Calculated properties

With DFT-HSE06, we obtain for an O vacancy with added 2 H near the interface of monoclinic HfO2(001) on amorphous SiO2 (0.7 Å into the monoclinic HfO2 from interface 1) (remark: one site in one model; the passivant doesn't stay bonded at the defect; a nearby site is lower; a lower state of another sort isn't counted; its depth differs with its charge; not checked against measurements) a binding energy (positive if bound) relative to 2 separate atoms of interstitial H 4.7 Å into the monoclinic HfO2 (Fermi level at the VBM of monoclinic HfO2) of -0.22 eV.